{"compound": "TiSi2", "space_group": "Fddd, No. 70", "system": "phosphorus interstitial defect, another low site, P takes a site of Si and pushes that atom out, P next to 5 Si and 5 Ti, host Si displaced off the lattice sites, 0.21 Å from the nearest ideal Si site", "method": "r²SCAN", "lowest of the three local vibrational mode energies of P (host atoms fixed) [meV]": 28, "energy quantum of the second-highest of the three localised phosphorus vibrations with the host held fixed [meV]": 33, "highest P vibrational frequency ħω in the rigid-lattice approximation [meV]": 44}